Calculated properties

## Al2InAs3 in Cmc21
GGA-PBEsol results
electron effective mass m*: 0.08 mₑ

## δ′-Ti2N, substitutional sodium on the titanium site, 1 in 20
HSE results
electronic density of states near the Fermi level (within about 0.4 eV): 0.345 states/eV per atom

## Y2Pt4InGe3 in C222, substitutional tin on the germanium site (8-fold site), 1 in 9
GGA-PBEsol results
substitution energy E_sub: -0.1 eV

## Y5Ru2Ga in Fmmm, substitutional indium on the gallium site, 1 in 4
r²SCAN results
substitution energy E_sub: 0.0 eV

## CrRh3 in I4/mmm, (100) surface plane, 5.6 Å film
GGA-PBEsol results
remark: doubtful
electronic density of states near the Fermi level (within about 0.2 eV): 1.347 states/eV per atom
spin polarization P close to the Fermi level: 22.87 %

## Y3RhPd2In2Sn in Cm, neutral yttrium on the indium site, 27-atom cell, from the pure elements
GGA-PBEsol results
E_f: 0.5 eV

## LaCu2GaSn in P4/nmm, (100) surface plane, 10.9 Å film
r²SCAN results
mean distance to the closest neighbouring atom: 2.660 Å
slab thickness between the outermost nuclei: 9.308 Å
separation of the closest pair of atoms: 2.441 Å

## Pb3Sn2HgTe6 in Pm, Al substituting for Pb (site 2 of 3), 1 in 6
LDA results
remark: doubtful: it includes the strain energy of another functional's geometry
substitution energy E_sub: 0.1 eV

## Sc3C in R-3m
r²SCAN results
cell length a: 3.318 Å
c-axis length: 24.93 Å
calculated density: 3.079 g/cm^3
mean distance to the closest neighbouring atom: 2.535 Å
separation of the closest pair of atoms: 2.275 Å

## Hf2NbTe6 in C2/m, sheet, 1 layer
r²SCAN results
electronic density of states near the Fermi level (within about 0.2 eV): 0.465 states/eV per atom

## CaRhP in I41md
GGA-PBEsol results
electronic density of states near the Fermi level (within about 0.2 eV): 0.448 states/eV per atom
modulus of rigidity (Hill average): 39.55 GPa
polycrystalline Young's modulus (Hill): 106.0 GPa
single-crystal elastic constant C11: 158.0 GPa
single-crystal elastic constant C12: 60.55 GPa
single-crystal elastic constant C13: 93.39 GPa

## Ag14InSn in P4/mmm, neutral Ag vacancy (site 5 of 5), 32-atom cell
r²SCAN results
electronic density of states near the Fermi level (within about 0.4 eV): 0.283 states/eV per atom